DFT results

| crystal | space group | case | theory | remark | result |
|---|---|---|---|---|---|
| cubic elemental silicon | Fd-3m | Ni dopant on the Si lattice site at the Shockley partial with 30° between its line and Burgers vector, Burgers vector 1/6⟨112⟩, line along ⟨110⟩, glide plane (111), core structure: glide set, with its core atoms paired along the line, one defect per 15.4 Å of line | r²SCAN | this method missed its lab check | binding energy to the dislocation (positive = attractive) at a Fermi level 0.14 eV above the VBM 1.01 eV; binding energy to the dislocation (positive = attractive) at a Fermi level 0.73 eV above the VBM 1.06 eV |
| O_i in a-InGaZnO4 (quench rate 3 K/ps) | - | at a site where it rests at charge 0 as a peroxide ion, with O bonded to Ga at 1.89 Å, Zn at 2.01 Å, Ga at 2.27 Å, and O bonded to Ga at 1.96 Å, Zn at 2.26 Å | r²SCAN | a learned potential made the glass; not checked against measurements, and a related check on crystals missed; a single hole may be bound too weakly; one site in one model | (0/−1) CTL below the CBM 0.93 eV; (−1/−2) CTL below the CBM 0.63 eV; (0/−1) CTL above the VBM 0.54 eV; (−1/−2) CTL above the VBM 0.84 eV |
| amorphous SiO2 film surface with an areal OH density of 4.1/nm² | - | reaction O-H* + MoOCl4 → O-MoOCl3* + HCl at a full inhibitor layer of bis(dimethylamino)dimethylsilane (bound by SiMe2(NMe2)2 + H* → SiC4H12N* + C2H7N; 2.1 per nm²), 1.45 nm² supercell | HSE06-D3(BJ)//r2SCAN+rVV10 | not checked against measurements; its electronic state is in doubt; one patch of a glass that a learned potential made; the slab has a lower form | apparent barrier (transition state vs. separated reactants) 0.57 eV; transition-state energy difference between the inhibited and uninhibited surfaces (inhibited − uninhibited, each at its best site) 0.98 eV; reaction energy before product desorption, relative to the separated reactants 0.35 eV |
| W(110) (clean surface) | - | reaction [C5H14NSi]* + Si2Cl6 → Cl* + [C5H14NSi]Si(SiCl3)Cl2* at a full inhibitor layer of (dimethylamino)trimethylsilane (bound by SiMe3(NMe2) → SiC5H14N* + ½ H2; 2.0 per nm²), 1.48 nm² supercell | r2SCAN+rVV10 | not checked against measurements | reaction energy before product desorption, relative to the separated reactants -0.22 eV |